First-principles data

When the P_O defect (site 2 of 3) in clinopyroxene MgGeO3 (1 in 24) is calculated with TASK, the net spin magnetic moment per cell is 0.995 μB and the maximum local spin moment is 0.388 μB.
When As substituting for Se (next to 1 La, 3 Na and 2 Y) in Na2LaYSe4 [P2/m] (1 in 16) is calculated with DFT (r2SCAN), the net spin magnetic moment per cell is 1 μB and the maximum local spin moment is 0.531 μB.
We ran r2SCAN+rVV10 on the neutral H_i defect in rhombohedral BN (64-atom cell) and found that its net spin magnetic moment per cell is 1 μB and its maximum local spin moment is 0.049 μB.
We ran MN15-L on the N_C defect (site 4 of 8) in TiSi7C8 [P3m1] (12.5% N) and found that its net spin magnetic moment per cell is 1 μB and its maximum local spin moment is 0.266 μB.
When the neutral V_Li defect in LiSc2NbN4 [Fmm2] (32-atom cell) is calculated with DFT (r2SCAN) (remark: doubtful: the moment doesn't fit the electron count, so bands are partly filled on this k-mesh), the net spin magnetic moment per cell is 0.625 μB and the maximum local spin moment is 0.236 μB.
When Ti substituting for Y in BaYF5 [P4/mmm] (1 in 4) is calculated with PBEsol+SOC, the net spin magnetic moment per cell is 1 μB, the maximum local spin moment is 0.912 μB and the highest atom-resolved orbital moment m_L in absolute value is 0.012 μB.
When the Zn_Sc defect in wolframite-type ScNbO4 (1 in 8) is calculated with r2SCAN+D3(BJ)-ATM, the net spin magnetic moment per cell is 1 μB and the maximum local spin moment is 0.094 μB.
We ran DFT (r2SCAN) on the Mn_Cu defect (next to 8 Al, 5 Cu and 1 Ni) in CoNi2Cu2Al5 [P4mm] (1 in 8) (remark: doubtful) and found that its net spin magnetic moment per cell is 5.111 μB.
We ran SOGGA on the neutral V_I defect in a sheet of BaPbI (24-atom cell) (remark: doubtful) and found that its net spin magnetic moment per cell is 0.500 μB and its maximum local spin moment is 0.022 μB.
We ran DFT-PBEsol on the O_F defect (3-fold site) in orthorhombic KMnF3 [Pnma] (8.33% O) (remark: not the ground state) and found that its net spin magnetic moment per cell is 19 μB and its maximum local spin moment is 4.238 μB.
When the neutral V_O defect (site 2 of 5) in ZnFePO5 [P-1] (32-atom cell) is calculated with MS-B86bl, the net spin magnetic moment per cell is 0.002 μB and the maximum local spin moment is 4.020 μB.
When the neutral V_H defect in NaMgIrH6 [F-43m] (36-atom cell) is calculated with DFT (LDA) (remark: doubtful: the moment doesn't fit the electron count, so bands are partly filled on this k-mesh), the net spin magnetic moment per cell is 0.851 μB and the maximum local spin moment is 0.228 μB.